Ni2RhTe4 [C2/m]
functional: DFT (PBEsol)
density of states within about 0.4 eV of the Fermi level: 0.587 states/eV per atom
energy of mixing from Rh3Te4 and Ni3Te4 in the C2/m structure: -2.120 meV/atom

Co3Pt2Ni3 [P-4m2], (001) biaxial strain, ε_∥ = +0.8%
functional: DFT (PBEsol)
density of states within about 0.4 eV of the Fermi level: 1.217 states/eV per atom
spin polarisation near the Fermi level: -51.88 %
largest spin moment on one atom: 1.767 μB

B5AlSb6 [P3m1], Sn substituting for B (site 3 of 5), 1 in 20
functional: revPBE+D3(BJ)
remark: doubtful
density of states within about 0.4 eV of the Fermi level: 0.134 states/eV per atom

MoN [P63/mmc], Ti substituting for Mo (Ti_Mo) (site 1 of 2), 1 of 16 replaced
functional: DFT (PBEsol)
density of states within about 0.4 eV of the Fermi level: 0.382 states/eV per atom

La2Ni2Pd2Zn3Ge3 [P-3m1]
functional: DFT (PBEsol)
density of states within about 0.4 eV of the Fermi level: 0.492 states/eV per atom
energy of mixing from La2Pd4Zn3Ge3 and La2Ni4Zn3Ge3 in the P6/mmm structure: 20.93 meV/atom

CoNiSi4 [R-3m], neutral Co vacancy, 24-atom cell
functional: DFT (PBEsol)
density of states within about 0.4 eV of the Fermi level: 0.250 states/eV per atom

ZrTa5C6 [P-3m1]
functional: DFT (PBEsol)
density of states within about 0.4 eV of the Fermi level: 0.301 states/eV per atom

MoW3 [I4/mmm], Nb substituting for Mo (Nb_Mo), 25% Nb doping, +1% biaxial strain in the (001) plane
functional: DFT (PBE)
density of states within about 0.4 eV of the Fermi level: 0.469 states/eV per atom

HfNi2Si2 [I4/mmm]
functional: DFT (PBEsol)
density of states within about 0.4 eV of the Fermi level: 0.528 states/eV per atom

NiAl7 [P-1], neutral Al on the Ni site (Al_Ni), 32-atom simulation cell
functional: DFT (PBE)
density of states within about 0.4 eV of the Fermi level: 0.410 states/eV per atom

Li4Ag2PbBi [R3m]
functional: DFT (PBE)
density of states within about 0.4 eV of the Fermi level: 0.194 states/eV per atom

HfZrN2 [P-1], W substituting for Zr, 1 in 8
functional: r2SCAN meta-GGA
density of states within about 0.4 eV of the Fermi level: 0.291 states/eV per atom